WIn3O6 (No. 146) by r²SCAN+U (remark: the magnetic order is undecided) => maximum atomic magnetic moment μ_max 1.53 Bohr magnetons, magnetization 0.00 T, absolute DOS spin polarization at EF 0.00 %, energy gain of the FM state over the most stable alternative spin configuration -26 meV per magnetic atom